Compound & Space group & Method & Heat of formation [eV per atom] & observed \\
\hline
LiAlS2 & R-3m & DFT-r2SCAN & -1.40 & - \\
LiZnNb$_3$O$_9$ & P3c1 & DFT-r2SCAN & -2.66 & - \\
NaAuTe & Cmcm & r2SCAN+rVV10 & -0.55 & - \\
La$_2$CCl$_2$ & P$\bar{3}$m1 & r2SCAN+D4 & -1.68 & - \\
LiNiAlSi & F$\bar{4}$3m & DFT-r2SCAN & -0.37 & - \\
NiGe3F6 & P3m1 & r2SCAN+U & -1.78 & - \\
SeBr2Cl2 & I-42m & r2SCAN+rVV10 & -0.33 & - \\
CsClF & I4/mmm & DFT-HSE06 & -1.85 & - \\
RbInClF$_3$ & Cmcm & DFT-r2SCAN & -2.59 & - \\
Hf$_2$W$_3$NiSi$_3$ & Amm2 & DFT-r2SCAN & -0.51 & - \\
K$_3$Y(BO$_3$)$_2$ & P$\bar{3}$m1 & DFT-r2SCAN & -2.69 & - \\
Li$_2$CeBr$_4$Cl$_2$ & C2/m & DFT-r2SCAN & -1.88 & - \\
LiPd$_2$In & Fm$\bar{3}$m & DFT-r2SCAN & -0.62 & - \\
CaAl$_2$H$_2$ & P6/mmm & DFT-r2SCAN & -0.28 & - \\
orthorhombic NH$_3$BH$_3$ & - & r2SCAN+rVV10 & -0.31 & - \\
Cu$_2$HgSiS$_4$ & I$\bar{4}$ & DFT-r2SCAN & -0.48 & - \\
LiNiAs & R$\bar{3}$m & DFT-r2SCAN & -0.49 & - \\
Ba$_2$InSbO$_6$ & Fm$\bar{3}$m & DFT-HSE06 & -2.20 & - \\
Sn5SiO4(PO4)2 & P21 & r2SCAN+rVV10 & -2.03 & - \\
TlHgBr$_3$ & P4/mmm & r2SCAN+rVV10 & -0.71 & - \\
Ba$_2$Ag$_3$Ge$_5$ & Ibam & DFT-r2SCAN & -0.33 & - \\
ThZnP2 & P3m1 & DFT-HSE06 & -0.90 & - \\
SrPtPb & Pnma & DFT-r2SCAN & -0.79 & - \\
Cs$_2$MoCl$_6$ & I4/mmm & r2SCAN+rVV10 & -1.83 & Cs2MoCl6 (Fm-3m): formation enthalpy = -1512 kJ/mol (single crystal, 298 K) \\